Calculated properties

When a Ga atom (bonded to 5 O; 3.36 Å from the defect) at interstitial H (charge -1; as a hydroxyl; nearest metals Ga at 2.5 Å, Ga at 2.5 Å, Ga at 2.8 Å, Ga at 2.9 Å and Ga at 3.1 Å) in amorphous-phase Ga₂O₃ is calculated with r2SCAN (remark: such values missed their lab check; a learned potential made the glass; metals trap two of the electrons), the quadrupole coupling C_Q of ⁷¹Ga is 16.0 MHz and the field-gradient asymmetry η is 0.70.
When the reaction Ni(tmeda)Cl2(g) + 2 AlH3(N(CH3)3)(g) → Ni(s) + 2 AlCl(g) + 2 N(CH3)3(g) + 2 C2H2(g) + 2 HCN(g) + 8 H2(g) (tmeda: tetramethylethylenediamine) is calculated with optB88-vdW//rev-vdW-DF2 (remark: this method missed its lab check, putting depositions too far uphill), the electronic reaction energy is 11.03 eV, the reaction free energy with each gas at 1 bar (200 °C) is 0.42 eV, the reaction free energy with each gas at 1 bar (300 °C) is -1.43 eV and the reaction free energy with each gas at 1 bar (400 °C) is -3.30 eV.
When MoO₂I₂ on the (110) surface of molybdenum precovered with 10.7 NH species per nm² (supercell area of 1.12 nm²) is calculated with rev-vdW-DF2 (remark: the layer rearranges into a higher form than its reference, and a lower one may exist), the shortest bond from adsorbate Mo to surface Mo is 2.70 Å, the shortest bond from adsorbate I to surface Mo is 2.90 Å, the shortest bond from adsorbate O to surface Mo is 2.03 Å, the longest Mo-I bond length within the adsorbate is 2.99 Å and the longest Mo-O bond length within the adsorbate is 2.11 Å.
We ran harmonic transition-state theory on optB88-vdW//rev-vdW-DF2 on CH₃OH* → CH₂OH* + H* on Ru(101̄5) with 2.4 Me-amd per nm² (1.69 nm² cell, Me-amd: N,N'-dimethylacetamidinate) (remark: the same calculation in rev-vdW-DF2 missed its lab check on clean surfaces' barriers) and found that its log10 of the forward rate constant in s⁻¹ (200 °C) is 6.0, its log10 of the forward rate constant in s⁻¹ (300 °C) is 7.1, its log10 of the forward rate constant in s⁻¹ (400 °C) is 7.9 and its log10 of the backward rate constant in s⁻¹ (300 °C, per site at unit coverages) is 5.7.
When an O atom (of a hydroxyl; neighbours Ga at 1.87 Å (which has 4 O), Zn at 2.08 Å (4 O), Zn at 2.20 Å (4 O); H at 0.974 Å; 0.97 Å from the defect) at interstitial H (charge +1; as a hydroxyl; nearest metals Zn at 2.5 Å, Ga at 2.5 Å, Zn at 2.6 Å, Zn at 2.9 Å and Zn at 3.1 Å) in amorphous oxide of Ga and Zn in the atomic ratio 1:2 is calculated with LAK on r²SCAN geometries (remark: such values missed their lab check; a learned potential made the glass), the quadrupole coupling C_Q of ¹⁷O is -6.59 MHz and the field-gradient asymmetry η is 0.32.
When t-Hf₀.₅Zr₀.₅O₂ (space group P42/nmc) with 6.25% of the anion sites occupied by Se (unstressed, disorder represented by a single Hf₁₆Zr₁₆O₆₀Se₄ quasirandom cell) is calculated with HSE06 on r²SCAN+rVV10 geometries (remark: not checked against measurements; the tetragonal cell is distorted, and is tetragonal only on average), the highest filled level relative to the polar Pca21 phase's (aligned at the anions) is 0.11 eV and the lowest empty level relative to the polar Pca21 phase's (aligned at the anions) is 0.09 eV.
We ran rev-vdW-DF2 on a bilayer of H-MoSTe (S-Mo-Te from the bottom) on H-MoSTe (Te-Mo-S from the bottom) sliding from AbA BcB to AbA CaC stacking (anion positions in capital letters, lowest atomic plane first) (remark: not checked against measurements; sensitive to the choice of valence shells) and found that its interlayer binding energy is 23.26 meV/Å², its sliding barrier is 19.40 meV per unit cell, its sliding barrier per area is 2.005 meV/Å² and its peak interlayer shear stress is 525 MPa.
We ran r2SCAN on an O atom (bonded to 3 In; to 4 In without the defect; 3.58 Å from the defect) at interstitial H (charge -1; as a hydroxyl; nearest metals In at 2.3 Å, In at 2.7 Å, In at 2.7 Å, In at 2.8 Å and In at 3.1 Å) in amorphous In2O3 (remark: such values missed their lab check; a learned potential made the glass; it may ionize in a larger cell; metals trap two of the electrons, and in HSE06 such forms are almost never as stable as charge +1; includes a lasting rearrangement of the glass; the sign means little, as η is near 1) and found that its quadrupole coupling C_Q of ¹⁷O is 4.48 MHz and its field-gradient asymmetry η is 0.96.
When outward F migration at the mixed Si/Ti termination of C54-TiSi₂(131) (axes a < b < c, the most weakly bound atom of an adsorbed layer of 9.5 F atoms/nm² (7 per cell), with the others left on the surface, from its most stable site up to 2.15 Å deep to that on the surface) is calculated with r²SCAN+rVV10 + harmonic transition-state theory on rescaled rev-vdW-DF2 geometries and vibrations (remark: not checked against measurements; metastable, as a structure with a displaced host atom lies over 1 eV lower; rough, as the saddle is mainly a motion of other atoms; the saddle leads to a state with another adatom moved), the log10 of the rate constant in s⁻¹ (200 °C) is 11.9, the log10 of the rate constant in s⁻¹ (300 °C) is 12.1 and the log10 of the rate constant in s⁻¹ (400 °C) is 12.2.
We ran r²SCAN+rVV10//rev-vdW-DF2 on SiHBr₂(ads) → SiHBr(ads) + Br(ads) on hexagonal MoSi₂(101̄1) (Si termination) (remark: the same calculation in rev-vdW-DF2 missed its lab check; the surface itself rearranges; a bond is so stretched that an adsorbate may be little more than its pieces; the path may not begin at the reactant's pose) and found that its activation barrier from the adsorbed reactant is 0.26 eV.
We ran optB88-vdW on rev-vdW-DF2 geometries on an ordered monolayer of the carboxylic acid C12H22O2 (R-COOH → RCOO* + ½ H2, R = undec-10-enyl) on pristine Ag(111) (remark: not checked against measurements; a small difference, which magnifies errors) and found that its reaction energy per added molecule (on going from 3.97 to 4.63 per nm², negative if favourable) is -1.3 eV and its reaction energy per added molecule (on going from 4.63 to 5.56 per nm², negative if favourable) is -2.2 eV.
When the complex formed by an O vacancy defect and a La-for-Hf substitution (Vac_O–La_Hf) in ordered Hf₀.₅Zr₀.₅O₂ (Pc) (polar orthorhombic phase, Hf and Zr in alternate (001) planes, charge 0, spin 1/2, on the O site with 2 Hf and 1 Zr at a mean 2.11 Å, about C1 symmetry, nucleus: O with 2 Hf at 2.03 to 2.24 Å and 1 Zr at 2.15 Å, 4.02 Å from the atom with the most spin) is calculated with HSE06, the net p spin on the atom (in its PAW sphere) is 0.008 electrons.
When dissociation of adsorbed Al(CH₃)₂Cl₂ into adsorbed Al(CH₃)Cl₂ and CH₃ on the Al-terminated (110) surface of D0₂₃ ZrAl₃ is calculated with r²SCAN+rVV10//rev-vdW-DF2 (remark: this method puts whole depositions too far uphill), the reaction energy (each species adsorbed separately) is -0.46 eV.
When an O atom (neighbours Ga at 1.84 Å (which has 4 O), Ga at 1.90 Å (4 O), In at 2.11 Å (5 O); 2.45 Å from the defect) at an O vacancy (charge +2; the missing O was bonded to 2 In and 2 Ga; nearest metals Ga at 2.3 Å, In at 2.4 Å, Ga at 2.4 Å, In at 2.4 Å and Ga at 3.3 Å) in amorphous oxide of In and Ga in the atomic ratio 1:2 (broadening of 1 eV, energy axis shifted so the ZnO peak matches experiment) is calculated with r²SCAN with half a core hole (remark: such values missed their lab check; a learned potential made the glass), the onset of the O K-edge absorption (where the cross-section reaches 0.25 Mb) is 532.16 eV, the centroid of the O K-edge absorption (over 528 to 548 eV) is 538.91 eV, the peak energy of the O K-edge absorption (1st of 3 peaks) is 533.7 eV, the peak energy of the O K-edge absorption (2nd of 3 peaks) is 536.9 eV and the peak energy of the O K-edge absorption (3rd of 3 peaks) is 539.7 eV.
We ran LAK ΔSCF on r²SCAN geometries on an O atom (neighbours In at 2.01 Å (which has 4 O), In at 2.07 Å (6 O), In at 2.10 Å (6 O)) in amorphous oxide of In and Zn in the atomic ratio 1:1 (pristine, quenched model 7) (remark: not checked against measurements; a learned potential made the glass) and found that its core-level O 1s binding-energy shift (relative to its element's mean in the defect-free film) is 0.06 eV.
We ran G0W0@ωB97X-D3(BJ)//ωB97X-D3(BJ) on gaseous Rh(NMe2)2 (name: bis(dimethylamido)rhodium) (remark: not checked against measurements) and found that its binding energy of occupied level 7 (counted from the highest, with levels of like energy grouped) is 8.4 eV, its binding energy of occupied level 8 (counted from the highest, with levels of like energy grouped) is 8.7 eV, its binding energy of occupied level 9 (counted from the highest, with levels of like energy grouped) is 9.4 eV, its binding energy of occupied level 10 (counted from the highest, with levels of like energy grouped) is 10.9 eV, its binding energy of occupied level 11 (counted from the highest, with levels of like energy grouped) is 12.6 eV and its binding energy of occupied level 12 (counted from the highest, with levels of like energy grouped) is 12.9 eV.